DFT results

| Crystal | Symmetry | Case | Method | Result | lab value |
|---|---|---|---|---|---|
| SrCu2O2 | I41/amd | +2% biaxial strain in the (100) plane | DD-r2SCANH | theoretical smallest direct gap 3.454 eV | SrCu2O2 (I41/amd): band gap 3.2 eV (p-type) |
| Cu4Hg2SiGeS4Se4 | P1 | -2.4% biaxial strain in the (010) plane | hybrid DFT (HSE06) | theoretical smallest direct gap 1.131 eV; energy relative to the unstrained cell 10.61 meV/atom; mean in-plane stress, positive in tension -3.237 GPa | - |
| HfSiO4 | Cmmm | - | AM05 | theoretical smallest direct gap 1.829 eV | - |
| Mg4CdZnS6 | P2/m | - | hybrid DFT (HSE06) | theoretical smallest direct gap 2.760 eV; hole mass (harmonic mean over directions) 0.772 m_e | - |
| BaMgAg2V2O8 | P-3 | +1.6% uniaxial strain along [0001] | DFT (LDA) | theoretical smallest direct gap 2.944 eV | - |
| AlZn2SbO6 | R3 | on the lattice of ScZn2SbO6 | hybrid DFT (HSE06) | theoretical smallest direct gap 3.078 eV | - |
| Tl2GeClBr5 | I4mm | - | hybrid DFT (HSE06) | theoretical smallest direct gap 2.002 eV | - |
| C18H10Cl2O2Te2 | P-1 | - | HSE06+D3(BJ) | theoretical smallest direct gap 1.492 eV | - |
| NbVO5 | P4/nmm | +1% uniaxial strain along [001] | hybrid DFT (HSE06) | theoretical smallest direct gap 3.059 eV | - |
| orthorhombic AgAlO2 | - | - | LAK | theoretical smallest direct gap 1.647 eV | - |
| Y2ZnPtO6 | C2/m | - | DFT (LDA) | theoretical smallest direct gap 1.864 eV | - |
| Au2CdSnS4 | Pmn21 | - | hybrid DFT (HSE06) | theoretical smallest direct gap 1.831 eV | - |